Simulation summary

| crystal | space group | system | theory | remark | result |
|---|---|---|---|---|---|
| Ta3MoAs3P | Cm | - | HSE06 hybrid DFT | - | calculated band gap 0.00 eV |
| trigonal Hf3Zr3C4N2 | P-3m1, #164 | neutral antisite carbon on the nitrogen sublattice, supercell size: 36 atoms, reference: pure elements | PET-MAD-S 1.6 (machine-learned potential) | - | defect formation energy 1.96 eV |
| (100) rutile CrO2 surface | P42/mnm, #136 | 11.0 Å slab | MS2 | - | net moment 0.67 μB per atom |
| (101) tetragonal CoNbGe2 surface | P4/nmm, #129 | 13.5 Å slab | BEEF-vdW | - | work function 4.88 eV |
| monoclinic Ta2InSe2S2 | Cm, #8 | neutral vacant selenium site, supercell size: 35 atoms, reference: pure elements | vdW-DF-C09 | doubtful: it includes the strain energy of another functional's geometry | defect formation energy 3.63 eV |
| orthorhombic Ba8Pt5 | Amm2, #38 | - | r2SCAN meta-GGA | - | density of states within about 0.4 eV of the Fermi level 0.603 states/eV per atom |
| orthorhombic Ti2FeIr2PdZnGa | I212121, #24 | - | HSE06 hybrid DFT | - | calculated band gap 0.00 eV |
| tetragonal PdAuIn4 | P4/mmm, #123 | - | vdW-DF3-opt2 | - | density of states within about 0.2 eV of the Fermi level 0.351 states/eV per atom |
| monoclinic Sn3Ge3Si | Cm, #8 | neutral vacant tin site (site 5 of 6), supercell size: 42 atoms, reference: pure elements | r2SCAN meta-GGA | - | defect formation energy 1.88 eV |
| (101) tetragonal V2Co2Zn surface | P4/mbm, #127 | 9.9 Å slab | HSE06 hybrid DFT | - | density of states within about 0.2 eV of the Fermi level 0.459 states/eV per atom |
| monoclinic ScBr2I | C2/m, #12 | scandium-site zirconium, 1/8 substitution | MACE-MPA-0+D3(BJ) (machine-learned potential) | - | substitution energy 1.34 eV |
| rhombohedral Ga6N5P | R3, #146 | - | TASK | - | hole mass (harmonic mean over directions) 0.528 m_e; median energy of the optical transitions 7.872 eV |